amorphous As2Se3, reaction As-Se + H2 → As-H + H-Se of one molecule with one As-Se bond, at one 2.52 Å bond picked for a low product, with the attacked As bonded to 3 Se, and the leaving Se to 2 As at an angle of 87° to the bond
functional: rev-vdW-DF2 on r2SCAN+rVV10 geometries
remark: not checked against measurements; a learned potential made the glass
pre-reaction complex (PRC) formation energy from the free gas molecule and the empty glass host: 0.02 eV